Calculated properties

## SrCdO2 (R-3m, #166)
DFT-HSE06 results
calculated least direct gap: 3.66 eV
density: 6.50 g/cm³
energy above competing phases: 23 meV/atom